Simulation summary

| formula | space group | functional | polarization contrast ratio of the wire grid at a wavelength of 248 nm [dB] | TM transmittance of the wire grid at 248 nm [%] |
|---|---|---|---|---|
| BaBi3O4SeI | Pmn21 | Meep, on r²SCAN with the gap of HSE06 | 40.0 | 43 |
| Ti2W7Sn | P4/mmm | Meep, on r²SCAN | 36.9 | 48 |
| BaBi3O4SeCl | P4/nmm, no. 129 | Meep, on r²SCAN with the gap of HSE06 | 32.5 | 44 |
| Hf4TiSnC4 | P63mc | Meep, on r²SCAN | 32.0 | 44 |